DFT results

gaseous SO3, name: sulfur trioxide | ωB97M-V without VV10//ωB97X-D3(BJ) (remark: not checked against measurements) | mean electronic polarisability at zero frequency: 4.18 Å³
gaseous AsO2, name: arsenic dioxide | ωB97M-V without VV10//ωB97X-D3(BJ) (remark: not checked against measurements) | mean electronic polarisability at zero frequency: 5.41 Å³
gaseous BH3(thf), name: trihydrido(tetrahydrofuran)boron | ωB97M-V without VV10//ωB97X-D3(BJ) (remark: not checked against measurements) | mean electronic polarisability at zero frequency: 10.4 Å³
gaseous WCp(CO), name: carbonyl(cyclopentadienyl)tungsten | ωB97M-V without VV10//ωB97X-D3(BJ) (remark: not checked against measurements; a ground state's spin is unsure) | mean electronic polarisability at zero frequency: 16.7 Å³
gaseous SiCl3(NCO), name: trichloro(isocyanato)silane | ωB97M-V without VV10//ωB97X-D3(BJ) (remark: not checked against measurements) | mean electronic polarisability at zero frequency: 12.5 Å³
gaseous Hf(OMe), name: methoxohafnium | ωB97M-V without VV10//ωB97X-D3(BJ) (remark: not checked against measurements) | mean electronic polarisability at zero frequency: 16.2 Å³
gaseous Mo(C6H6), name: (benzene)molybdenum | ωB97M-V without VV10//ωB97X-D3(BJ) (remark: not checked against measurements) | mean electronic polarisability at zero frequency: 15.7 Å³
gaseous ZrH, name: zirconium monohydride | ωB97M-V without VV10//ωB97X-D3(BJ) (remark: not checked against measurements; a ground state's spin is unsure) | mean electronic polarisability at zero frequency: 17.3 Å³
gaseous Mo(Me-amd)2, name: bis(N,N'-dimethylacetamidinato)molybdenum | ωB97M-V without VV10//ωB97X-D3(BJ) (remark: not checked against measurements) | mean electronic polarisability at zero frequency: 26.4 Å³
gaseous NbCl, name: niobium monochloride | ωB97M-V without VV10//ωB97X-D3(BJ) (remark: not checked against measurements) | mean electronic polarisability at zero frequency: 13.4 Å³
gaseous SiMeF3, name: trifluoro(methyl)silane | ωB97M-V without VV10//ωB97X-D3(BJ) (remark: not checked against measurements) | mean electronic polarisability at zero frequency: 5.30 Å³
gaseous SiMe2Br, name: bromodimethylsilicon | ωB97M-V without VV10//ωB97X-D3(BJ) (remark: not checked against measurements) | mean electronic polarisability at zero frequency: 11.8 Å³